monoclinic CuInW2O8 (C2/c), Cu_In center; r2SCAN with HSE06 band edges (remark: further charges may be stable); transition level ε(-/2-) measured from the VBM 0.51 eV; transition level ε(-/2-) measured down from the CBM 1.17 eV
CuAlCOCl4 (P-1), (001) surface, ending in 2 Cl over CuAlCO, from the bulk band edges; DFT-HSE06; electron affinity (EA) 2.32 eV
monoclinic LiHSO4 (010) surface (P2_1/c), terminated by LiO over O, from the bulk band edges; r2SCAN+rVV10; electron affinity (EA) 0.94 eV
monoclinic LaV(PO4)2 (100) surface (C2), terminated by O over O; r2SCAN+U; outward displacement of the outermost O atoms relative to the slab centre 0.08 angstrom
monoclinic MgTi2O2(PO4)2 (P2_1/c), Mg_i center, in the growth that favours it most; r2SCAN with HSE06 band edges (remark: further charges may be stable); defect formation energy at the valence band maximum (q = +2) -5.90 eV; defect formation energy at the valence band maximum (q = +1) -2.49 eV
Zn4B6O12Se (I-43m), (110) surface, ending in half a plane of B over 2 O, from the bulk band edges; DFT-r2SCAN; electron affinity (EA) 2.67 eV
monoclinic BaSrCa2Se4 (10-1) surface (P2/m), terminated by BaCaSe2 over Se, from the bulk band edges; DFT-HSE06; electron affinity (EA) 1.96 eV
triclinic Ag3Cu3P2S8 (P1), Mg_Cu center, site 1a at 0.49 0.84 0.25; r2SCAN with HSE06 band edges (remark: further charges may be stable); zero-phonon line for hole capture in charge state -1 2.01 eV; relaxation energy for hole capture in charge state -1 0.51 eV; average phonon energy ⟨ħω⟩ for hole trapping at a defect of charge -1 31 meV; classical activation energy for non-radiative capture of a hole by the defect with charge -1 1.10 eV; PL peak position for radiative hole capture by the -1 charge state 1.50 eV; free-to-bound emission linewidth at 300 K (hole capture in charge state -1) 0.40 eV
tetragonal Ca4GeSe5 (110) surface (I4), terminated by CaSe over CaSe, CaSe and CaSe, from the bulk band edges; r2SCAN+rVV10; ionization potential 4.72 eV
tetragonal ordered Sr0.5Ca0.5Se (P4/nmm), V_Se center, site 2c at 0.25 0.25 0.38; DD-RSH-CAM (remark: further charges may be stable); transition level ε(2+/+) measured from the VBM 1.99 eV; transition level ε(2+/+) measured down from the CBM 1.63 eV; transition level ε(+/0) measured from the VBM 2.94 eV; transition level ε(+/0) measured down from the CBM 0.69 eV
hexagonal Nb3VS6 (P6_322); DFT-r2SCAN; shortest V–S distance 2.43 angstrom; shortest Nb–S distance 2.48 angstrom
Hf2Cr2C3 (C2/m), (31-1) surface, ending in Cr over Hf2C3; DFT-r2SCAN; outward displacement of the outermost Cr atoms relative to the slab centre -0.29 angstrom
orthorhombic La2CuScTe5 (001) surface (Cmc2_1), terminated by half a plane of La over Te and La and, on the other side, terminated by half a plane of La over Te; r2SCAN+rVV10; mean surface energy γ 0.70 J m⁻²; average of the principal surface stresses (mean of both faces, tension positive) 0.3 N/m
Mg2VN3 (Cmc21); r2SCAN with HSE06 band edges; p-type Fermi-level pinning energy relative to the valence band maximum 1.01 eV; n-type Fermi-level limit below the conduction band edge -0.46 eV
orthorhombic Li2CuO2 (011) surface (Immm), terminated by Li over O; DFT-r2SCAN; outward displacement of the outermost Li atoms relative to the slab centre -0.12 angstrom
rhombohedral BeS (R3m), V_Be center, site 3a at 0 0 0.68, in the growth that favours it most; r2SCAN with HSE06 band edges (remark: further charges may be stable); formation energy ΔE_f with the Fermi level at the center of the bandgap 1.34 eV
orthorhombic Sr7GeN6 (Pbcn), V_Ge center, in equilibrium with the phases into which the crystal would decompose; r2SCAN with HSE06 band edges; defect formation energy at the valence band maximum (q = +4) -0.33 eV; defect formation energy at the valence band maximum (q = +3) 0.19 eV; defect formation energy at the valence band maximum (q = +2) 1.63 eV; defect formation energy at the valence band maximum (q = +1) 2.62 eV; defect formation energy at the valence band maximum (q = -1) 5.92 eV; defect formation energy at the valence band maximum (q = -2) 8.13 eV
triclinic Gd3CuO6 (1-10) surface (P-1), terminated by O over O and O; DFT-r2SCAN; energy of occupied surface states above the valence band maximum 0.13 eV; average surface stress (f_xx + f_yy)/2 (positive in tension) 1.4 N/m
CdS1−xSex (x = 0.25) (P6_3mc), substitutionally disordered alloy; r2SCAN+rVV10; heat of mixing 3.0 meV atom⁻¹; ΔH_mix/[x(1 − x)] 0.032 eV per shared site; density ρ 5.02 g/cm³; volume in excess of the Vegard's law prediction -0.1 %
orthorhombic Sr5In2P6 (010) surface (Pbam), terminated by P over Sr, In and P; r2SCAN+rVV10; specific surface energy 1.09 J m⁻²
beta-SrCN2, Ni_Sr center, in the growth that favours it most; r2SCAN with HSE06 band edges; defect formation energy at the valence band maximum (q = +2) 3.19 eV; defect formation energy at the valence band maximum (q = +1) 3.11 eV; defect formation energy at the valence band maximum (q = 0) 3.70 eV; defect formation energy at the valence band maximum (q = -1) 6.53 eV; defect formation energy at the valence band maximum (q = -2) 10.13 eV; defect formation energy at the valence band maximum (q = -3) 15.20 eV
Lu3ScO6 (R-3), interstitial Sc; r2SCAN with HSE06 band edges; number of unpaired electrons in the +3 charge state 0.00; number of unpaired electrons in the +2 charge state 1; number of unpaired electrons in the +1 charge state 0.00; number of unpaired electrons in the 0 charge state 1; number of unpaired electrons in the -1 charge state 2
rhombohedral CaNi(CO3)2 (0001) surface (R-3), terminated by half a plane of Ni over CO3; r2SCAN+U; specific surface energy 1.01 J m⁻²
monoclinic Ba8In8O19 (Cm); DFT-r2SCAN; formation energy per atom -2.28 eV per atom
trigonal Sc2CF2 (P-3m1), S_F center, in the growth that favours it most; r2SCAN+rVV10 with HSE06 band edges; defect formation energy at the valence band maximum (q = 0) 3.12 eV; defect formation energy at the valence band maximum (q = -1) 3.18 eV
1T-HfS2, Sc_Hf center; DFT-HSE06; transition level ε(0/-) measured from the VBM 0.03 eV; transition level ε(0/-) measured down from the CBM 1.85 eV
Ca2NiPtO6 (C2/m), (20-1) surface, ending in half a plane of Ni over 2 O, from the bulk band edges; DFT-HSE06; ionization potential 5.27 eV
triclinic K2GeSe3 (P-1), Se_Ge center; DFT-HSE06 (remark: further charges may be stable); transition level ε(2+/0) measured from the VBM 0.31 eV; transition level ε(2+/0) measured down from the CBM 2.36 eV; transition level ε(0/-) measured from the VBM 1.88 eV; transition level ε(0/-) measured down from the CBM 0.79 eV; transition level ε(-/2-) measured from the VBM 2.08 eV; transition level ε(-/2-) measured down from the CBM 0.59 eV
rock-salt BaTe (100) surface (Fm-3m), terminated by BaTe over BaTe, from the bulk band edges; DFT-HSE06; ionization potential 4.78 eV; vs measured: BaTe (cubic, Fm-3m): ionisation energy = 4.8 eV (298 K, photoelectric threshold)
Au2O(SeO3)2 (Pba2), Cl on O's site, site 2a at 0 0 0.69, in equilibrium with the phases into which the crystal would decompose; r2SCAN+rVV10 with HSE06 band edges; formation energy ΔE_f with the Fermi level at the center of the bandgap 1.02 eV
Rb6PtSn (Amm2), neutral Sn vacancy, Sn-rich; DFT-r2SCAN (remark: Another defect let the crystal relax to a form that is 6 meV per atom lower, so the crystal may be unstable, though in a metal so small a gain may come from the sampling of k-points); unrelaxed formation energy E_f 1.85 eV
α-SnSe (Pnma), Sn_Se center; r2SCAN+rVV10 with HSE06 band edges; number of unpaired electrons in the +2 charge state 0.00; number of unpaired electrons in the +1 charge state 1; number of unpaired electrons in the 0 charge state 0.00; number of unpaired electrons in the -1 charge state 1; number of unpaired electrons in the -2 charge state 0.00